compound, symmetry, method, Frohlich mass (hole) [m_e], Frohlich mass (electron) [m_e]
half-Heusler SnPtTi, -, r²SCAN, 1.4, 0.69
3R-molybdenum ditelluride, -, r²SCAN, 1.4, 0.58
NbInMg2O6, R3, r²SCAN, 2.5, 1.4
IrSb2, P2_1/c, r²SCAN, 0.32, 0.93
TaLi7O6, R3, r²SCAN, 2.3, 4.5
thortveitite-type yttrium pyrosilicate, -, r²SCAN, 3.4, 0.56
polar orthorhombic hafnia, Pca2_1, r²SCAN, 2.3, 2.2
Ca2SrO3, P-3m1, r²SCAN, 1.5, 0.59
Zn2MgS3, Cmc2_1, r²SCAN, 1.2, 0.23
YVO4, I41/amd, r²SCAN, 5.4, 1.2
Be2MgSe3, Cc, r²SCAN, 0.90, 0.39
zircon (ZrSiO4), -, r²SCAN, 2.9, 4.1
In2S3 (indium(III) sulfide), Cc, r²SCAN, 1.1, 0.22
MgO (magnesia), -, r²SCAN, 1.9, 0.37
2H-MoS2, P63/mmc, r²SCAN, 0.75, 0.66
La2ZnPtO6, P21/c, r²SCAN, 2.0, 1.2
monoclinic yttria, -, r²SCAN, 2.8, 1.2
Sr2YNbO6, P21/c, r²SCAN, 9.1, 0.95
Mg2CaAs2, P-3m1, r²SCAN, 0.43, 0.56
Ba2TiO4 (barium orthotitanate), P2_1/c, r²SCAN, 2.9, 1.0
delafossite cuprous aluminate, R-3m, r²SCAN, 3.9, 0.82
NbTaLi2O6, R3, r²SCAN, 2.4, 2.7
CaSc2O4 (calcium scandate), Pnma, r²SCAN, 2.5, 1.1
Al2Ca5Sb6, Pbam, r²SCAN, 0.61, 0.40
Mo3WS8, P-6m2, r²SCAN, 1.1, 0.69
monoclinic gallium sesquisulfide, -, r²SCAN, 1.9, 0.29
MoCa3O6, R-3, r²SCAN, 7.2, 2.3
ZrSr2O4, Pbam, r²SCAN, 2.9, 0.80
CdI2-type hafnium disulphide, -, r²SCAN, 1.2, 0.82
wurtzite ZnTe, P63mc, r²SCAN, 0.55, 0.12
AlGa3O6, R-3, r²SCAN, 2.6, 0.30
HgMgSi2P4, I-4, r²SCAN, 0.52, 0.30